Simulation summary

Within r2SCAN+rVV10, SrCaZnBi2 in Cmc21 is found to have an average Bader volume of Sr of 22.4 Å^3, an average Bader volume of Ca of 14.8 Å^3, an average Bader volume of Zn of 20.1 Å^3 and an average Bader volume of Bi of 48.3 Å^3.

Within r2SCAN, Ga₂AuIr₂ in P4/mbm, no. 127 is found to have an average Bader volume of Ir of 18.1 Å^3, an average Bader volume of Au of 18.5 Å^3 and an average Bader volume of Ga of 10.8 Å^3.

Mg2ZnO3 in P-3m1 was studied in r2SCAN, where its average Bader volume of Mg equals 4.5 Å^3, its average Bader volume of Zn equals 8.5 Å^3 and its average Bader volume of O equals 13.1 Å^3.

Within r2SCAN, GeB₂S₄ in Cccm, no. 66 is found to have an average Bader volume of Ge of 18.3 Å^3, an average Bader volume of B of 3.6 Å^3 and an average Bader volume of S of 23.4 Å^3.

Within r2SCAN, PtCoFe₂ in P4/mmm, no. 123 is found to have an average Bader volume of Fe of 10.5 Å^3, an average Bader volume of Co of 12.0 Å^3 and an average Bader volume of Pt of 17.8 Å^3.

Cr₂AgKO₇ in Pnma, no. 62 was studied in r2SCAN, where its average Bader volume of K equals 19.4 Å^3, its average Bader volume of Ag equals 17.9 Å^3, its average Bader volume of Cr equals 7.3 Å^3 and its average Bader volume of O equals 16.1 Å^3.

VMnAsO₆ in P3̄1c, no. 163 was studied in r2SCAN+U, where its average Bader volume of Mn equals 10.0 Å^3, its average Bader volume of V equals 6.2 Å^3, its average Bader volume of As equals 5.7 Å^3 and its average Bader volume of O equals 12.1 Å^3.

MgP₂ in P2₁/c, no. 14 was studied in r2SCAN, where its average Bader volume of Mg equals 7.2 Å^3 and its average Bader volume of P equals 31.1 Å^3.

Within r2SCAN, AgPt₂Ti₂ in P4/mbm, no. 127 is found to have an average Bader volume of Ti of 9.8 Å^3, an average Bader volume of Pt of 21.9 Å^3 and an average Bader volume of Ag of 19.1 Å^3.

SnNiScLi in F4̄3m, no. 216 was studied in r2SCAN, where its average Bader volume of Li equals 3.2 Å^3, its average Bader volume of Sc equals 11.8 Å^3, its average Bader volume of Ni equals 19.3 Å^3 and its average Bader volume of Sn equals 27.8 Å^3.

Pd₃Hf₂Mg in P3̄m1, no. 164 was studied in r2SCAN, where its average Bader volume of Mg equals 5.8 Å^3, its average Bader volume of Hf equals 14.0 Å^3 and its average Bader volume of Pd equals 23.9 Å^3.

Pd₈Fe₂Zr in C2/m, no. 12 was studied in r2SCAN, where its average Bader volume of Zr equals 12.3 Å^3, its average Bader volume of Fe equals 10.8 Å^3 and its average Bader volume of Pd equals 16.4 Å^3.